First-principles data

reaction of surface-bound C6H6 with one oxygen adatom to yield an adsorbed CCHCHCHCHCH ring and adsorbed OH on the (10-15) face of ruthenium by r²SCAN+rVV10//rev-vdW-DF2 (remark: the same calculation in rev-vdW-DF2 missed its lab check) → ETS − EIS, with the reactants adsorbed separately as the initial state 1.46 eV